Simulation summary

Calculations on Ga3BN3P (11-20) [P3m1] (thickness t = 4.8 Å) with r²SCAN+rVV10 yield an ionization potential of 5.55 eV.

Calculations on a neutral native carbon interstitial in Sc2MgCSb [P4/mmm] (30-atom supercell) with MS-PBEl yield a density of states within about 0.4 eV of the Fermi energy of 0.350 states/eV per atom.

Calculations on a zinc substitutional on nickel (next to 6 Co and 6 Ni) in Cu4Ni3Co3 [P3m1] (16.7% Zn doping) with r2SCAN meta-GGA yield a density of states within about 0.4 eV of the Fermi energy of 0.683 states/eV per atom, a total magnetic moment per cell of 13.32 μ_B and a maximum site-projected spin moment of 1.986 μ_B.

With HSE06 hybrid DFT, we obtain for Ga2PtHf2 [C2/m] a theoretical bandgap energy of 0.00 eV.

With r²SCAN+rVV10, we obtain for the (10-10) surface of ZrCoC [P-62m] (15.4 Å film) a density of states within about 0.2 eV of the Fermi energy of 0.237 states/eV per atom, a spin polarization near the Fermi level of -10.39 % and a maximum site-projected spin moment of 1.587 μ_B.

With PET-MAD-S 1.6 (machine-learned potential), we obtain for the (101) surface of CaLa4Y [P4/mmm] (10.7 Å film) a specific surface energy of 0.78 J/m².

Calculations on a neutral phosphorus vacancy in Pt3CaP [I4mm] (25-atom supercell) with TM yield a density of states within about 0.4 eV of the Fermi energy of 0.379 states/eV per atom.

With DFT-LDA, we obtain for Zr8C3N2 (110) [C2/m] (thickness t = 5.6 Å) a theoretical bandgap energy of 0.00 eV.

With DFT (PBEsol), we obtain for CaLi4P2 [C2/m] a unit-cell edge length a of 7.299 Å, a length of lattice vector b of 4.215 Å, a c lattice constant of 7.847 Å, a ρ_calc of 1.878 g/cm^3, an average distance from each atom to its closest neighbor of 2.558 Å and an average distance between P and its 10 nearest neighbours of 2.719 Å.

Calculations on a (110) film of Hf3Nb2C3N2 (about 9 Å thick (on the ordered crystal's own axes), with Si for the outermost C) with DFT (PBEsol) yield a density of states within about 0.2 eV of the Fermi energy of 0.423 states/eV per atom.

Calculations on MoKCsOF5 [Imm2] with DFT-LDA (remark: doubtful: it includes the strain energy of another functional's geometry) yield an energy of mixing ΔE_mix (reference states: Cs2MoOF5 and K2MoOF5, both in space group I4mm) of 13.45 meV per atom.

With N12, we obtain for a neutral manganese-on-palladium antisite defect (site 1 of 4) in Ni2Pd9Mn [P4/mmm] (48-atom supercell, elemental reference states) (remark: doubtful: it includes the strain energy of another functional's geometry) an E_form of 0.23 eV.